DFT results

| Crystal | Symmetry | System | Functional | Em (3D) [eV] |
|---|---|---|---|---|
| ordered Ga0.5Al0.5P | #122 | Al(i) diffusion, ion charge: 3, path: the easiest that leads in all three directions | r2SCAN on a learned potential's paths | 1.33 |
| benitoite-type KCaP3O9 | - | K vacancy diffusion, ion charge: 1, path: the easiest that leads in all three directions | r2SCAN on a learned potential's paths | 1.16 |
| wurtz-stannite Ag2CdGeS4 | - | Ag(i) diffusion, ion charge: 1, path: the easiest that leads in all three directions | r2SCAN on a learned potential's paths | 0.34 |
| YTi2Ga4 | #139 | Ga vacancy diffusion, path: the easiest that leads in all three directions | r2SCAN on a learned potential's paths | 0.97 |
| ZnIn2Te4 | I-4 | Zn migration by the interstitial mechanism, charge: 2, path: the easiest that leads in all three directions | r2SCAN+rVV10 on a learned potential's paths | 2.07 |
| dihafnium sulfide | #194 | S vacancy diffusion, path: the easiest that leads in all three directions | r2SCAN on a learned potential's paths | 4.20 |
| La2W2O9 | P-1 | La migration by the vacancy mechanism, charge: 3, path: the easiest that leads in all three directions | r2SCAN on a learned potential's paths | 3.21 |
| orthorhombic lanthanum gallate | #62 | O vacancy diffusion, ion charge: -2, path: the easiest that leads in all three directions | r2SCAN on a learned potential's paths | 0.39 |